First-principles data

## gas-phase reactant complex for MoO$_2$Br$_2$ + B(OH)(OSiH$_3$)$_2$ → MoO(OB(OSiH$_3$)$_2$)(OH)Br$_2$, singlet; second reactant: a molecular model of boron's hydroxyl; surface modeled: silica
r²SCAN-D4//ωB97X-D3(BJ) results
remark: not checked against measurements
enthalpy at 298 K relative to the separated reactants: -23.5 kJ/mol

## gas-phase Ga(CH$_3$)$_3$ + Al(CH$_3$)$_2$Cl ligand-exchange product complex before dissociation into Ga(CH$_3$)$_2$Cl and Al(CH$_3$)$_3$, singlet spin state
ωB97M-V//ωB97X-D3(BJ) results
remark: not checked against measurements
enthalpy at 298 K relative to the separated reactants: -69.4 kJ/mol